Simulation summary

With PW6B95-D3(BJ)//ωB97X-D3(BJ), we obtain for the gas-phase oxygen atom transfer (OAT) reaction of MoO2Br2 with CO forming MoOBr2 and CO2 (remark: the same calculation in ωB97M-V missed its lab check on transition metals' reaction enthalpies) a reaction enthalpy at 298 K of 24.2 kJ/mol.
With r2SCAN-D4//ωB97X-D3(BJ), we obtain for the gas-phase ligand-exchange reaction Sn(CH3)4 + AlH3 → SnH(CH3)3 + AlH2(CH3) (remark: not checked against measurements) a reaction enthalpy at 298 K of -23.0 kJ/mol.
With CCSD(T)//PBE0-D3(BJ), we obtain for the gas-phase reaction H2 → 2 H (remark: not checked against measurements) a reaction enthalpy at 298 K of 435.3 kJ/mol.
With ωB97M(2)//PBE0-D3(BJ), we obtain for the gas-phase reaction Ir(Me-amd)(chd) + NH3 → Ir(NH2)(chd) + HMe-amd (Me-amd: N,N'-dimethylacetamidinato, chd: 1,3-cyclohexadiene) (remark: not checked against measurements) a reaction enthalpy at 298 K of 96.1 kJ/mol.
With r2SCAN-D4//ωB97X-D3(BJ), we obtain for the protonolysis reaction WO2Cl2(g) + HCOOH(g) → WO2(HCOO)Cl(g) + HCl(g) (remark: the same calculation in ωB97M-V missed its lab check on transition metals' reaction enthalpies) a reaction enthalpy at 298 K of 16.4 kJ/mol.
Calculations on the gas-phase reaction Pt(MeCp)Me3 + H2 → Pt(MeCp)HMe2 + CH4 with ωB97M(2)//PBE0-D3(BJ) (remark: not checked against measurements) yield a reaction enthalpy at 298 K of -67.8 kJ/mol.
Calculations on the gas-phase reaction GeH3(tBu) → GeH4 + Me2C=CH2 with ωB97M(2)//PBE0-D3(BJ) (remark: not checked against measurements) yield a reaction enthalpy at 298 K of 92.4 kJ/mol.
Calculations on the gas-phase reaction Se(NEtMe)2 + H2O → Se(NEtMe)(OH) + HNEtMe with ωB97M(2)//PBE0-D3(BJ) (remark: not checked against measurements) yield a reaction enthalpy at 298 K of 23.8 kJ/mol.
With ωB97M(2)//PBE0-D3(BJ), we obtain for the gas-phase reaction In(NiPr2)3 → In(NHiPr)(NiPr2)2 + propene (remark: not checked against measurements) a reaction enthalpy at 298 K of 58.7 kJ/mol.
With ωB97M-V//ωB97X-D3(BJ), we obtain for the gas-phase protolysis MoO2Cl2 + CH3CH(CH3)OH → MoO2(CH3CH(CH3)O)Cl + HCl (remark: this method missed its lab check on transition metals' reaction enthalpies) a reaction enthalpy at 298 K of -6.2 kJ/mol, a Gibbs energy of reaction at 100 °C and 1 bar of 5.4 kJ/mol, a Gibbs energy of reaction at 200 °C and 1 bar of 9.2 kJ/mol, a Gibbs energy of reaction at 300 °C and 1 bar of 12.9 kJ/mol and a Gibbs energy of reaction at 400 °C and 1 bar of 16.7 kJ/mol.
With r2SCAN-D4//PBE0-D3(BJ), we obtain for the gas-phase reaction SiI4 → SiI3 + I a reaction enthalpy at 298 K of 251.2 kJ/mol.
Calculations on the gas-phase reaction CH3C(O)CHCCH2 → CH3CO + CH2CCH with RPBE//PBE0-D3(BJ) (remark: not checked against measurements) yield a reaction enthalpy at 298 K of 281.0 kJ/mol.
With r2SCAN-D4//PBE0-D3(BJ), we obtain for the gas-phase reaction NbO(OtBu)3 → NbO(OH)(OtBu)2 + Me2C=CH2 (remark: not checked against measurements) a reaction enthalpy at 298 K of 77.8 kJ/mol.
Calculations on the gas-phase reaction SiCl3OC(CH3)(CHC(CH3)(O)) → SiCl3OC(CH3)(CHC(CH2)(O)) + H with ωB97M-V//PBE0-D3(BJ) (remark: not checked against measurements) yield a reaction enthalpy at 298 K of 385.1 kJ/mol.
Calculations on the gas-phase reaction Zr(N(CH3)2)4 + cyclo[NHSiH2NHSiH2] → Zr(NHSiH2NHSiH2N(CH3)2)(N(CH3)2)3 (second reactant: a molecular model of a silazane ring of two Si; surface modeled: silicon nitride) with r2SCAN-D4//ωB97X-D3(BJ) (remark: not checked against measurements; the new group bends back onto the metal, which a surface may not allow; a structure keeps a stray imaginary mode) yield a reaction enthalpy at 298 K of -128.6 kJ/mol.
Calculations on the gas-phase abstraction Ir(MeCp)(chd) + CH3 → Ir(cyclo[CH2CHCHCHCHCH])(MeCp) + CH4 (chd: 1,3-cyclohexadiene) with ωB97M-V//ωB97X-D3(BJ) (remark: this method missed its lab check on transition metals' reaction enthalpies) yield a reaction enthalpy at 298 K of -62.5 kJ/mol, a Gibbs energy of reaction at 100 °C and 1 bar of -62.6 kJ/mol, a Gibbs energy of reaction at 200 °C and 1 bar of -62.7 kJ/mol, a Gibbs energy of reaction at 300 °C and 1 bar of -62.8 kJ/mol and a Gibbs energy of reaction at 400 °C and 1 bar of -62.8 kJ/mol.